First-principles data

## TaN (P-6m2), V_N–Ar complex, Ar adjacent to 6 Ta and 8 N
r²SCAN results
shortest argon-tantalum distance: 2.36 angstrom
shortest argon-nitrogen distance: 2.91 angstrom
off-center displacement of Ar from the vacancy at the nearest ideal N site: 0.00 angstrom